Simulation summary

NiSi [Pnma], Zn randomly substituted for Si, defect-to-lattice-site ratio 12.0:100, corresponding to 24% of the silicon positions
functional: PBEsol
remark: a cell changed shape, which a film might not allow
shortest Zn–Zn distance: 2.52 Å
minimum interatomic distance r_min for Zn-Si pairs: 2.46 Å
minimum interatomic distance r_min for Zn-Ni pairs: 2.30 Å
shortest Si–Si distance: 2.51 Å
minimum interatomic distance r_min for Si-Ni pairs: 2.19 Å
shortest Ni–Ni distance: 2.45 Å